Calculated properties

## CeSiO4 [I41/amd, no. 141], T = 600 K
r²SCAN results
κL: 5.5 W/(m·K)
isotopically pure lattice thermal conductivity: 5.5 W/(m·K)
lattice contribution to the thermal conductivity with 100 nm grains: 4.4 W/(m·K)
thermal diffusivity due to phonons: 1.9 mm²/s
CV/V: 2.92 MJ/(m³ K)
heat-capacity-weighted anharmonic linewidth-to-frequency ratio in percent: 2.6

## CaYCuTeS2 [Cmcm], at 300 K
r²SCAN results
a-axis lattice thermal conductivity: 3.9 W/(m·K)
phonon thermal conductivity along b: 1.6 W/(m·K)
lattice thermal conductivity along [001]: 3.2 W/(m·K)

## CsZn4As3 [P4/mmm, no. 123], T = 300 K
r²SCAN results
κL: 1.6 W/(m·K)
isotopically pure lattice thermal conductivity: 1.6 W/(m·K)
lattice contribution to the thermal conductivity with 100 nm grains: 1.3 W/(m·K)
thermal diffusivity due to phonons: 0.91 mm²/s
CV/V: 1.72 MJ/(m³ K)
heat-capacity-weighted anharmonic linewidth-to-frequency ratio in percent: 6.6

## Co2PtS4 [Fd-3m, no. 227], T = 300 K
r²SCAN results
remark: metallic, and in good metals electrons carry most of the heat; the lattice part leaves out scattering by electrons, so may be too high
κL: 13 W/(m·K)
isotopically pure lattice thermal conductivity: 13 W/(m·K)
lattice contribution to the thermal conductivity with 100 nm grains: 6.7 W/(m·K)
thermal diffusivity due to phonons: 5.3 mm²/s
CV/V: 2.36 MJ/(m³ K)
heat-capacity-weighted anharmonic linewidth-to-frequency ratio in percent: 0.65

## SrMnSeO6 [P312, no. 149], T = 600 K
r²SCAN+U results
κL: 5.6 W/(m·K)
isotopically pure lattice thermal conductivity: 5.6 W/(m·K)
lattice contribution to the thermal conductivity with 100 nm grains: 4.5 W/(m·K)
thermal diffusivity due to phonons: 1.9 mm²/s
CV/V: 2.99 MJ/(m³ K)
heat-capacity-weighted anharmonic linewidth-to-frequency ratio in percent: 1.9

## Zn2SnSiP4 [I-4, no. 82], T = 300 K
r²SCAN results
κL: 28 W/(m·K)
isotopically pure lattice thermal conductivity: 29 W/(m·K)
lattice contribution to the thermal conductivity with 100 nm grains: 6.5 W/(m·K)
thermal diffusivity due to phonons: 16 mm²/s
CV/V: 1.73 MJ/(m³ K)
heat-capacity-weighted anharmonic linewidth-to-frequency ratio in percent: 0.83

## CrGeSbO6 [P42nm], at 300 K
r²SCAN+U results
κL: 34 W/(m·K)
isotopically pure lattice thermal conductivity: 35 W/(m·K)
lattice contribution to the thermal conductivity with 100 nm grains: 16 W/(m·K)
thermal diffusivity due to phonons: 12 mm²/s
CV/V: 2.81 MJ/(m³ K)
heat-capacity-weighted anharmonic linewidth-to-frequency ratio in percent: 0.67

## orthorhombic DyAlO3, T = 300 K
r²SCAN results
a-axis lattice thermal conductivity: 9.7 W/(m·K)
phonon thermal conductivity along b: 12 W/(m·K)
lattice thermal conductivity along [001]: 12 W/(m·K)